## HfSn2S3Se3, 2D slab
r2SCAN meta-GGA results
theoretical bandgap energy: 0.78 eV

## HfZrO3S (Pmm2)
PBE0@PBE results
theoretical bandgap energy: 3.55 eV